DFT results

ωB97X-D3(BJ) gives the product-side complex on the gas-phase ligand-exchange pathway from W(CH3)3F3 + Al(CH3)3 to W(CH3)4F2 + Al(CH3)2F (singlet state) a W–F separation for the bond that undergoes scission in the reaction of 2.20 Å, a Mayer bond order of the W–F bond broken in the reaction of 0.33, an Al–C separation for the bond that undergoes scission in the reaction of 3.37 Å, a Mayer bond order of the Al–C bond broken in the reaction of 0.00, a d(W–C) for the bond formed by the reaction of 2.11 Å and a Mayer bond order of the W–C bond formed in the reaction of 1.21.
ωB97X-D3(BJ) gives the gas-phase ligand exchange WOF4 + BCl3 → WOClF3 + BCl2F an internuclear separation of the reacting W–F bond in the first reactant of 1.85 Å, a W–F Mayer bond order in the first reactant (reacting bond) of 1.02, a Hirshfeld atomic charge on tungsten in reactant 1 of 1.01 e, a reacting B-Cl bond distance in reactant 2 of 1.74 Å, a second-reactant Mayer bond order for the B–Cl bond that undergoes reaction of 1.33 and a charge on the boron centre in the second reactant by Hirshfeld partitioning of 0.16 e.
ωB97X-D3(BJ) predicts that the prereaction complex for gas-phase formation of WO(OOH)F3 and HF from WOF4 and H2O2 by protonolysis (singlet state) has a W–F separation for the bond that undergoes scission in the reaction of 1.89 Å, a Mayer bond order of the W–F bond broken in the reaction of 0.90, a H–O separation for the bond that undergoes scission in the reaction of 0.98 Å, a Mayer bond order of the H–O bond broken in the reaction of 0.95, a d(W–O) for the bond formed by the reaction of 2.42 Å and a Mayer bond order of the W–O bond formed in the reaction of 0.26.